Calculated properties

* BaMg3TiN4 (Cm): DFT (r2SCAN) V/N 13.9 Å^3/atom
* Sr2Ti3O8 (strontium titanium oxide) (No. 12): r2SCAN+U calculated minimum direct band gap 3.58 eV
* PtBiSbO6 (No. 163): r2SCAN+rVV10 formation energy -1.26 eV per atom
* Hf3P (hafnium phosphide) (No. 86), (1 0 1) slab: DFT (r2SCAN) work function 3.66 eV
* Cs2Cd3Te4 (cesium cadmium telluride) (No. 72): Boltzmann equation in r2SCAN+rVV10 fraction of the phonon thermal conductivity carried by interband tunneling at 300 K (r2SCAN BTE) 20.00 %, lattice thermal conductivity anisotropy ratio κ_max/κ_min at 300 K (BTE, r2SCAN) 1.36, r2SCAN BTE phonon thermal conductivity κph in the direction of poorest heat conduction at 300 K 0.44 W/(m·K), r2SCAN Boltzmann-equation mean phonon linewidth relative to frequency at 300 K 3.80 %, average lattice thermal conductivity at 300 K (r2SCAN+rVV10) 0.53 W/(m·K)
* MoNiB2 (molybdenum nickel boride) (No. 62): DFT (r2SCAN) mass density 7.93 g/cm3, formation energy with respect to competing phases 21 meV/atom, cohesive energy Ec 6.06 eV per atom, Fermi-level density of states 0.23 per eV per atom
* LaMn2Ge2 (lanthanum manganese germanide) (No. 139): DFT (r2SCAN) mass density 6.63 g/cm3, formation energy with respect to competing phases -131 meV/atom, Fermi-level density of states 0.42 per eV per atom
* Y2Ti2O7 (yttrium titanium oxide) (No. 14): DFT (r2SCAN) high-frequency dielectric constant ε∞ 3.90, min. optical phonon freq. (Γ point) 49 cm⁻¹, top of the phonon spectrum at Γ with the LO–TO correction applied 952 cm⁻¹
* Cs3TaO8 (No. 121): Boltzmann equation in r2SCAN fraction of the phonon thermal conductivity carried by interband tunneling at 300 K (r2SCAN BTE) 28.36 %, lattice thermal conductivity anisotropy ratio κ_max/κ_min at 300 K (BTE, r2SCAN) 1.02, r2SCAN BTE phonon thermal conductivity κph in the direction of poorest heat conduction at 300 K 0.72 W/(m·K), r2SCAN Boltzmann-equation mean phonon linewidth relative to frequency at 300 K 7.38 %, r2SCAN BTE lattice thermal conductivity at 300 K, averaged over x, y and z 0.72 W/(m·K), r2SCAN orientationally averaged lattice thermal conductivity κ_lat for 20 nm grains at 300 K 0.55 W/(m·K)
* KYO2 (potassium yttrium oxide) (No. 166): DFT (r2SCAN) mass density 4.15 g/cm3, formation energy with respect to competing phases -142 meV/atom, cohesive energy Ec 5.67 eV per atom
* Ba2CaRh intermetallic (No. 71): r2SCAN+rVV10 (remark: the magnetic order is undecided) maximum local magnetic moment 0.02 μB, saturation magnetic polarisation Js 0.02 T, magnitude of the spin polarization at the Fermi level 10 %
* Zn3MoN4 (Pmn21): evGW0 calculated Eg 3.55 eV